r²SCAN+rVV10 predicts that SrTiO3 crystallized in a perovskite lattice ((111) film at +2% biaxial strain, space group Cc, pseudocubic axes a ≤ b ≤ c) (remark: not checked against measurements; functionals give different space groups; omits the quantum motion that keeps real SrTiO3 non-polar) has an average Ti polar off-centering along a of 0.092 angstrom, a b component of the average Ti polar displacement of 0.075 angstrom and a site-averaged Ti polar displacement δc of 0.073 angstrom.
LDA predicts that Nd-doped anatase TiO2 with 2 Nd substituting for Ti and 1 oxygen vacancy per 8 formula units (lowest arrangement found, stress-free, space group P1, the ideal anatase cell's axes a ≤ b) (remark: not checked against measurements; the anatase cell is probably only metastable; the anatase cell is partly reconstructed; an anion lies between two sites, so this means little; includes local shifts around the defects) has an average Ti polar off-centering along a of 0.002 angstrom, a b component of the average Ti polar displacement of 0.027 angstrom, a site-averaged Ti polar displacement δc of 0.010 angstrom and an ionic contribution to the polarization based on formal charges of 1.4 μC/cm².
LDA gives Ruddlesden-Popper Sr3Ti2O7 with 1 Hf for Ti in 2 formula units (stress-free, space group C2, the ideal Ruddlesden-Popper cell's axes a ≤ b) (remark: not checked against measurements; its symmetry isn't settled; includes local shifts around the defects) an average Ti polar off-centering along a of 0.000 angstrom, a b component of the average Ti polar displacement of 0.000 angstrom and a site-averaged Ti polar displacement δc of 0.008 angstrom.
LDA predicts that anatase-type TiO2 with Ti-site co-doping by 1 La and 1 P per 8 formula units (lowest arrangement found, stress-free, space group P1, the ideal anatase cell's axes a ≤ b) (remark: not checked against measurements; the anatase cell is probably only metastable; the anatase cell is partly reconstructed; includes local shifts around the defects) has an average Ti polar off-centering along a of 0.084 angstrom, a b component of the average Ti polar displacement of 0.070 angstrom, a site-averaged Ti polar displacement δc of 0.048 angstrom and an ionic contribution to the polarization based on formal charges of 63.2 μC/cm².
LDA predicts that a perovskite cell of 8 SrTiO3 units with 3 of its strontium atoms replaced by barium (one quasi-random cell, stress-free, space group Cm, pseudocubic axes a ≤ b ≤ c) (remark: not checked against measurements; omits the quantum motion that keeps real SrTiO3 non-polar; includes local shifts around the defects) has an average Ti polar off-centering along a of 0.038 angstrom, a b component of the average Ti polar displacement of 0.045 angstrom and a site-averaged Ti polar displacement δc of 0.045 angstrom.
LDA predicts that BaTiO3 crystallized in a perovskite lattice ((111) film at -2% biaxial strain, space group R3m, pseudocubic axes a ≤ b ≤ c) (remark: not checked against measurements) has an average Ti polar off-centering along a of 0.051 angstrom, a b component of the average Ti polar displacement of 0.051 angstrom and a site-averaged Ti polar displacement δc of 0.048 angstrom.
r²SCAN+rVV10 predicts that anatase-type TiO2 with Ti-site co-doping by 1 Zn and 2 Sb per 8 formula units (lowest arrangement found, stress-free, space group P2, the ideal anatase cell's axes a ≤ b) (remark: not checked against measurements; includes local shifts around the defects) has an average Ti polar off-centering along a of 0.012 angstrom, a b component of the average Ti polar displacement of 0.012 angstrom, a site-averaged Ti polar displacement δc of 0.000 angstrom and an ionic contribution to the polarization based on formal charges of 1.8 μC/cm².
GGA-PBEsol predicts that rutile-type TiO2 with 1 substitutional Sr on the Ti sublattice and 2 interstitial H per 8-formula-unit cell (lowest arrangement found, stress-free, space group Cm, the ideal rutile cell's axes a ≤ b) (remark: not checked against measurements; the rutile cell is partly reconstructed; functionals disagree on how polar it is; undoped rutile TiO2 comes out much too soft; includes local shifts around the defects) has an average Ti polar off-centering along a of 0.007 angstrom, a b component of the average Ti polar displacement of 0.024 angstrom, a site-averaged Ti polar displacement δc of 0.000 angstrom and an ionic contribution to the polarization based on formal charges of 4.5 μC/cm².
LDA predicts that CaTiO3 crystallized in a perovskite lattice ((001) film at +3% biaxial strain, space group Pmn21, pseudocubic axes a ≤ b) (remark: not checked against measurements) has an average Ti polar off-centering along a of 0.108 angstrom, a b component of the average Ti polar displacement of 0.108 angstrom and a site-averaged Ti polar displacement δc of 0.000 angstrom.
GGA-PBEsol gives perovskite SrTiO3 with 4 Ba for Sr in 8 formula units (one quasi-random cell, (001) film clamped to the lattice of SrRuO3, space group P42mc, pseudocubic axes a ≤ b) (remark: not checked against measurements; for one orientation of the dopants; omits the quantum motion that keeps real SrTiO3 non-polar; includes local shifts around the defects) an average Ti polar off-centering along a of 0.000 angstrom, a b component of the average Ti polar displacement of 0.000 angstrom and a site-averaged Ti polar displacement δc of 0.142 angstrom.
GGA-PBEsol gives SrTiO3 (perovskite, 4 f.u.) with 1 In-for-Ti and 1 Nb-for-Ti substitutions (lowest arrangement found, stress-free, space group P1, pseudocubic axes a ≤ b ≤ c) (remark: not checked against measurements; functionals disagree on how polar it is; omits the quantum motion that keeps real SrTiO3 non-polar; includes local shifts around the defects) an average Ti polar off-centering along a of 0.090 angstrom, a b component of the average Ti polar displacement of 0.093 angstrom and a site-averaged Ti polar displacement δc of 0.032 angstrom.
GGA-PBEsol predicts that a perovskite cell of 8 SrTiO3 units with 4 of its strontium atoms replaced by barium (one quasi-random cell, (001) film at +1% biaxial strain, space group Ama2, pseudocubic axes a ≤ b) (remark: not checked against measurements; for one orientation of the dopants; omits the quantum motion that keeps real SrTiO3 non-polar; includes local shifts around the defects) has an average Ti polar off-centering along a of 0.113 angstrom, a b component of the average Ti polar displacement of 0.113 angstrom and a site-averaged Ti polar displacement δc of 0.000 angstrom.
LDA gives perovskite BaTiO3 with 5 Ca for Ba in 8 formula units (one quasi-random cell, stress-free, space group Pmm2, pseudocubic axes a ≤ b ≤ c) (remark: not checked against measurements; the perovskite cell's tilts and polarity may come from its cation order; includes local shifts around the defects) an average Ti polar off-centering along a of 0.000 angstrom, a b component of the average Ti polar displacement of 0.000 angstrom and a site-averaged Ti polar displacement δc of 0.168 angstrom.
r²SCAN+rVV10 predicts that (La, N) co-substituted perovskite SrTiO3 (1 La on Sr sites and 1 N on O sites per 8 formula units) (lowest arrangement found, stress-free, space group P1, pseudocubic axes a ≤ b ≤ c) (remark: not checked against measurements; functionals disagree on whether it's polar; omits the quantum motion that keeps real SrTiO3 non-polar; includes local shifts around the defects) has an average Ti polar off-centering along a of 0.016 angstrom, a b component of the average Ti polar displacement of 0.025 angstrom and a site-averaged Ti polar displacement δc of 0.034 angstrom.
r²SCAN+rVV10 predicts that a perovskite cell of 8 BaTiO3 units with 3 of its titanium atoms replaced by zirconium (one quasi-random cell, stress-free, space group Cm, pseudocubic axes a ≤ b ≤ c) (remark: not checked against measurements; includes local shifts around the defects) has an average Ti polar off-centering along a of 0.054 angstrom, a b component of the average Ti polar displacement of 0.130 angstrom and a site-averaged Ti polar displacement δc of 0.130 angstrom.
LDA predicts that oxygen-deficient Al-doped rutile TiO2 (2 Ti-site Al and 1 O vacancy in 8 f.u.) (lowest arrangement found, (110) film clamped to the lattice of RuO2, space group Cm, the ideal rutile cell's axes a ≤ b) (remark: not checked against measurements; undoped rutile TiO2 comes out much too soft; includes local shifts around the defects) has an average Ti polar off-centering along a of 0.035 angstrom, a b component of the average Ti polar displacement of 0.035 angstrom and a site-averaged Ti polar displacement δc of 0.097 angstrom.
LDA gives anatase TiO2 with 1 Nd for Ti and 1 F for O in 8 formula units (lowest arrangement found, stress-free, space group Cm, the ideal anatase cell's axes a ≤ b) (remark: not checked against measurements; includes local shifts around the defects) an average Ti polar off-centering along a of 0.029 angstrom, a b component of the average Ti polar displacement of 0.000 angstrom and a site-averaged Ti polar displacement δc of 0.066 angstrom.
LDA gives anatase (TiO2)_8 containing 5 substitutional Ge at Ti positions (one quasi-random cell, stress-free, space group P2, the ideal anatase cell's axes a ≤ b) (remark: not checked against measurements; includes local shifts around the defects) an average Ti polar off-centering along a of 0.002 angstrom, a b component of the average Ti polar displacement of 0.002 angstrom, a site-averaged Ti polar displacement δc of 0.000 angstrom and an ionic contribution to the polarization based on formal charges of 0.0 μC/cm².
r²SCAN+rVV10 gives anatase TiO2 with 2 La for Ti and 1 O vacancy in 16 formula units (lowest arrangement found, stress-free, space group P1, the ideal anatase cell's axes a ≤ b) (remark: not checked against measurements; the anatase cell is partly reconstructed; an anion lies between two sites, so this means little; functionals give different space groups; includes local shifts around the defects) an average Ti polar off-centering along a of 0.004 angstrom, a b component of the average Ti polar displacement of 0.018 angstrom and a site-averaged Ti polar displacement δc of 0.037 angstrom.
GGA-PBEsol gives a (001) SrTiO3/SrZrO3 perovskite SL (1 and 1 cation planes in turn, stress-free, space group Pc, pseudocubic axes a ≤ b) (remark: not checked against measurements; omits the quantum motion that keeps real SrTiO3 non-polar) an average Ti polar off-centering along a of 0.123 angstrom, a b component of the average Ti polar displacement of 0.123 angstrom and a site-averaged Ti polar displacement δc of 0.015 angstrom.
r²SCAN+rVV10 gives a perovskite cell of 4 SrTiO3 units with 3 of its strontium atoms replaced by barium (lowest arrangement found, (110) film clamped to the lattice of SrRuO3, space group Pmm2, pseudocubic axes a ≤ b) (remark: not checked against measurements; for one orientation of the dopants; omits the quantum motion that keeps real SrTiO3 non-polar; includes local shifts around the defects) an average Ti polar off-centering along a of 0.099 angstrom, a b component of the average Ti polar displacement of 0.099 angstrom and a site-averaged Ti polar displacement δc of 0.000 angstrom.
GGA-PBEsol predicts that (La, Al) co-substituted perovskite SrTiO3 (2 La on Sr sites and 2 Al on Ti sites per 8 formula units) (one quasi-random cell, stress-free, space group Cm, pseudocubic axes a ≤ b ≤ c) (remark: not checked against measurements; functionals disagree on whether it's polar; omits the quantum motion that keeps real SrTiO3 non-polar; includes local shifts around the defects) has an average Ti polar off-centering along a of 0.014 angstrom, a b component of the average Ti polar displacement of 0.002 angstrom and a site-averaged Ti polar displacement δc of 0.002 angstrom.
GGA-PBEsol gives TiO2 (rutile) ((101) film strained 50% of the way to the lattice of MoO2, space group P1, the ideal rutile cell's axes) (remark: not checked against measurements; undoped rutile TiO2 comes out much too soft) an average Ti polar off-centering along a of 0.001 angstrom, a b component of the average Ti polar displacement of 0.001 angstrom, a site-averaged Ti polar displacement δc of 0.001 angstrom and an ionic contribution to the polarization based on formal charges of 0.2 μC/cm².
r²SCAN+rVV10 predicts that a perovskite cell of 8 CaTiO3 units with 2 of its titanium atoms replaced by tin (one quasi-random cell, stress-free, space group P21, pseudocubic axes a ≤ b ≤ c) (remark: not checked against measurements; includes local shifts around the defects) has an average Ti polar off-centering along a of 0.006 angstrom, a b component of the average Ti polar displacement of 0.000 angstrom, a site-averaged Ti polar displacement δc of 0.000 angstrom and an ionic contribution to the polarization based on formal charges of 0.4 μC/cm².
LDA predicts that Al-doped anatase TiO2 with 4 Al substituting for Ti and 2 oxygen vacancies per 8 formula units (lowest arrangement found, stress-free, space group P1, the ideal anatase cell's axes a ≤ b) (remark: not checked against measurements; the anatase cell is probably only metastable; the anatase cell is partly reconstructed; an anion lies between two sites, so this means little; includes local shifts around the defects) has an average Ti polar off-centering along a of 0.007 angstrom, a b component of the average Ti polar displacement of 0.238 angstrom, a site-averaged Ti polar displacement δc of 0.147 angstrom and an ionic contribution to the polarization based on formal charges of 38.8 μC/cm².
LDA gives (In + Ta)-doped rutile TiO2 (8-f.u. cell, Ti sites substituted with 1 In and 1 Ta) (lowest arrangement found, stress-free, space group Cm, the ideal rutile cell's axes a ≤ b) (remark: not checked against measurements; functionals give different space groups; undoped rutile TiO2 comes out much too soft; includes local shifts around the defects) an average Ti polar off-centering along a of 0.019 angstrom, a b component of the average Ti polar displacement of 0.019 angstrom and a site-averaged Ti polar displacement δc of 0.019 angstrom.
GGA-PBEsol predicts that perovskite SrTiO3 with 1 Zn for Ti and 2 Ta for Ti in 4 formula units (lowest arrangement found, stress-free, space group P1, pseudocubic axes a ≤ b ≤ c) (remark: not checked against measurements; functionals disagree on whether it's polar; omits the quantum motion that keeps real SrTiO3 non-polar; includes local shifts around the defects) has an average Ti polar off-centering along a of 0.010 angstrom, a b component of the average Ti polar displacement of 0.047 angstrom and a site-averaged Ti polar displacement δc of 0.023 angstrom.
LDA predicts that rutile TiO2 with 2 Ga for Ti and 1 O vacancy in 8 formula units (lowest arrangement found, (101) film clamped to the lattice of IrO2, space group P1, the ideal rutile cell's axes) (remark: not checked against measurements; for one orientation of the dopants; undoped rutile TiO2 comes out much too soft; includes local shifts around the defects) has an average Ti polar off-centering along a of 0.053 angstrom, a b component of the average Ti polar displacement of 0.057 angstrom, a site-averaged Ti polar displacement δc of 0.068 angstrom and an ionic contribution to the polarization based on formal charges of 11.4 μC/cm².
r²SCAN+rVV10 gives anatase (TiO2)_8 containing 4 substitutional Ce at Ti positions (one quasi-random cell, stress-free, space group P21, the ideal anatase cell's axes a ≤ b) (remark: not checked against measurements; the anatase cell is probably only metastable; the anatase cell is partly reconstructed; functionals disagree on how polar it is; includes local shifts around the defects) an average Ti polar off-centering along a of 0.135 angstrom, a b component of the average Ti polar displacement of 0.135 angstrom, a site-averaged Ti polar displacement δc of 0.000 angstrom and an ionic contribution to the polarization based on formal charges of 1.0 μC/cm².
GGA-PBEsol predicts that SrTiO3 (perovskite, 8 f.u.) with N-for-O substitution (×2) and O vacancy (×1) (lowest arrangement found, stress-free, space group P1, pseudocubic axes a ≤ b ≤ c) (remark: not checked against measurements; functionals disagree on whether it's polar; omits the quantum motion that keeps real SrTiO3 non-polar; includes local shifts around the defects) has an average Ti polar off-centering along a of 0.004 angstrom, a b component of the average Ti polar displacement of 0.002 angstrom and a site-averaged Ti polar displacement δc of 0.062 angstrom.
r²SCAN+rVV10 predicts that rutile TiO2 with 1 Y for Ti and 1 Ta for Ti in 8 formula units (lowest arrangement found, stress-free, space group Cm, the ideal rutile cell's axes a ≤ b) (remark: not checked against measurements; undoped rutile TiO2 comes out much too soft; includes local shifts around the defects) has an average Ti polar off-centering along a of 0.033 angstrom, a b component of the average Ti polar displacement of 0.033 angstrom and a site-averaged Ti polar displacement δc of 0.009 angstrom.
LDA predicts that rutile TiO2 with 4 F for O and 1 Ti vacancy in 16 formula units (lowest arrangement found, stress-free, space group P1, the ideal rutile cell's axes a ≤ b) (remark: not checked against measurements; undoped rutile TiO2 comes out much too soft; includes local shifts around the defects) has an average Ti polar off-centering along a of 0.011 angstrom, a b component of the average Ti polar displacement of 0.030 angstrom and a site-averaged Ti polar displacement δc of 0.017 angstrom.